DFT results

At the r²SCAN+rVV10 level, wz-AlN:Be,Sn with 8.33% Be and 8.33% Sn as percentages of all cation sites (σ = 0, Al40Be4Sn4N48 SQS (one configuration), homogeneous P reversal, wurtzite → h-BN-like → inverted wurtzite) shows a mean anion displacement relative to the cations of 1.179 angstrom and a path-averaged effective charge of an anion of -2.97 e.
At the r²SCAN+rVV10 level, Hf0.5Zr0.5O2 (polar orthorhombic Pca2₁) doped with Zn on 3.12% of the cation sublattice and charge-balanced by vacancies on 1.56% of O sites (uniform switching through the tetragonal structure, (111) film, ε_biax = +2%, one quasirandom Zr16Hf15ZnO63 cell) (remark: the tetragonal structure is distorted) shows a mean anion displacement relative to the cations of 0.486 angstrom and a path-averaged effective charge of an anion of -1.95 e.